Within r2SCAN, SrMg₂Hg [Cmcm] is found to have a mean atomic volume of 27.9 Å^3/atom. Within r²SCAN+rVV10, In₄Sn [I4/m] is found to have a total magnetic moment per atom of 0.00 μB per atom.